Calculated properties

An N atom (bonded to 1 N at 1.64 Å, 2 Si at 1.77 to 1.82 Å and 1 Ga at 2.06 Å; 2.7 Å from the defect's centre; 1.4 Å into the amorphous Si3N4 from the interface at the metal face (0001) of Al0.25Ga0.75N) at an N dangling bond (backed by two Si and one Ga) (charge +1; 1.3 Å into the amorphous Si3N4 from the interface at the metal face (0001) of Al0.25Ga0.75N) in a stack of Si3N4 on the polar faces of Al0.25Ga0.75N was studied in HSE (remark: one small model of the interface; includes a wider rearrangement of the stack), where its intrinsic-atomic-orbital (IAO) charge of N (ground state) equals -0.71 e. An added N atom (bonded to 2 O at 1.28 to 1.38 Å and 1 Hf at 2.33 Å; 0.3 Å into the amorphous In2O3 from the interface) at an O vacancy with added N (charge +4; spin moment 1 μB; 0.3 Å into the amorphous In2O3 from the interface) in a stack of amorphous HfO2 on amorphous In2O3 was studied in HSE (remark: one small model of the interface; includes a wider rearrangement of the stack; atoms move off their sites), where its intrinsic-atomic-orbital (IAO) charge of N (ground state) equals 0.08 e. Within HSE, an N atom (bonded to 1 H at 1.02 Å and 3 Ga at 1.92 to 1.95 Å; 3.2 Å from the defect's centre; 1.0 Å into the GaN from the interface at the N face (000-1) of GaN) at a Si dangling bond (backed by three N) with added OH (charge 0; 1.4 Å into the amorphous Si3N4 from the interface at the N face (000-1) of GaN) in a stack of GaN/Si3N4 heterostructure formed on the polar surfaces of GaN (remark: one small model of the interface) is found to have an intrinsic-atomic-orbital (IAO) charge of N (ground state) of -0.84 e. An N atom (bonded to 1 Al at 1.87 Å and 3 Ga at 1.93 to 1.99 Å; 3.3 Å from the defect's centre; 1.1 Å into the Al0.25Ga0.75N from the interface at the Ga face (0001) of GaN) at an N vacancy (charge -1; 1.6 Å into the GaN from the interface at the Ga face (0001) of GaN) in a stack of fully strained Al0.25Ga0.75N on (0001) GaN was studied in HSE (remark: one small model of the interface; the alloy is an ordered stand-in), where its intrinsic-atomic-orbital (IAO) charge of N (ground state) equals -0.91 e. Within HSE, an N atom (bonded to 3 Si at 1.77 to 1.81 Å; 1.5 Å from the defect's centre; 1.9 Å into the Si from the interface) at a Si vacancy (charge 0; 2.5 Å into the Si from the interface) in a stack of Si3N4 film on the Si(001) substrate (remark: one small model of the interface; atoms move off their sites) is found to have an intrinsic-atomic-orbital (IAO) charge of N (ground state) of -1.01 e.